Calculated properties

At the DFT-HSE06 level, a neutral Mn vacancy in Rb3MnH5 (I4/mcm) (36-atom cell) (remark: not the ground state; doubtful: the cell, or its vacuum, may be too small for this result) shows a mean outward relaxation of the nearest neighbours around the defect of 0.798 Å and a largest host-atom relaxation distance of 2.421 Å. At the DFT-r2SCAN level, a Te-for-Sb substitution (Te$_{Sb}$) (next to 3 Al and 1 Ga) in triclinic Ga$_6$AlAs$_5$Sb$_2$ (P1) (1 in every 6 substituted) shows a unit-cell parameter a of 4.132 Å, a lattice parameter b of 4.121 Å, a unit cell dimension c of 23.64 Å, a ⟨d⟩ from the doped site to its 4 NNs of 2.707 Å and a volumetric strain based on volume per atom of 0.882 %. At the DFT (LDA) level, trigonal CaBe$_2$P$_2$ (P-3m1) shows a calculated E$_g$ of 0.63 eV. According to r2SCAN+rVV10, a vanadium-for-Sc substitution (site 1 of 2) in rhombohedral Y$_3$ScO$_6$ (R-3) (1 in every 4 substituted) has a net μ$_{spin}$ per cell of 2 μ_B and a largest local spin magnetic moment μ$_{spin}$ of 1.607 μ_B. According to r2SCAN+rVV10, tetragonal Zr$_4$CoGa (P4/mcc) has an electronic density of states near the Fermi level (within about 0.4 eV) of 1.188 states/eV per atom. At the PET-MAD-S 1.6 (machine-learned potential) level, a two-dimensional (2D) nanosheet of monoclinic ZrTi$_2$Sn$_2$Se$_{10}$ (C2/m) (1-layer) (remark: doubtful: it includes the strain energy of another functional's geometry) shows a ΔE$_f$ of -0.95 eV per atom. At the N12 level, a neutral Cu antisite on the Pt site (Cu$_{Pt}$) in tetragonal WPt$_2$Cu (P4/mmm) (32-site supercell) shows an electronic density of states near the Fermi level (within about 0.4 eV) of 0.485 states/eV per atom. At the DFT-PBEsol level, the (101) face of tetragonal SrCo$_2$Sb$_2$ (I4/mmm) (12.0 Å thick film) shows an electronic density of states near the Fermi level (within about 0.2 eV) of 0.826 states/eV per atom, an electron spin polarization in an energy window around E$_F$ of -4.00 % and a largest local spin magnetic moment μ$_{spin}$ of 0.643 μ_B. According to mBEEF, the (001) face of monoclinic CoNi (C2/m) (15.1 Å thick film) has an electronic density of states near the Fermi level (within about 0.2 eV) of 0.870 states/eV per atom, an electron spin polarization in an energy window around E$_F$ of -67.31 % and a largest local spin magnetic moment μ$_{spin}$ of 1.901 μ_B. At the PET-OMat-S (machine-learned potential) level, a Ga-for-Pt substitution (Ga$_{Pt}$) in A15 V$_3$Pt (Pm-3n) (1 in every 8 substituted) shows a substitutional energy of 0.78 eV. According to HISS, the (100) face of orthorhombic CaMnOS (Cmc2$_1$) (3.7 Å thick film) (remark: not the ground state) has a largest local spin magnetic moment μ$_{spin}$ of 4.110 μ_B. According to MS0, the (10-10) face of hexagonal MgCuSb (P6$_3$mc) (15.0 Å thick film) has a WF of 4.38 eV. At the SCAN level, rhombohedral ZnSiO$_3$ (R3m) (remark: doubtful: it includes the strain energy of another functional's geometry) shows a ΔE$_f$ of -2.20 eV per atom. In the lab, ZnSiO3 (phase not stated) shows a formation enthalpy of -294.6 kcal/mol (298 K). According to PET-OMAD-S (machine-learned potential), a Bi-for-Ge substitution (Bi$_{Ge}$) in orthorhombic GeSi$_6$C (Amm2) (1 in every 4 substituted) has a substitutional energy of 1.72 eV. At the DFT-HSE06 level, the (10-10) face of hexagonal Ti$_2$Cu$_3$Si (P6$_3$/mmc) (12.6 Å thick film) shows an electronic density of states near the Fermi level (within about 0.2 eV) of 0.357 states/eV per atom, an electron spin polarization in an energy window around E$_F$ of 22.01 % and a largest local spin magnetic moment μ$_{spin}$ of 1.331 μ_B. At the DFT-HSE06 level, the (11-20) face of trigonal LaSc$_2$NO$_2$ (P-3m1) (8.0 Å thick film) (remark: doubtful: it includes the strain energy of another functional's geometry) shows a specific surface energy of 1.93 J/m².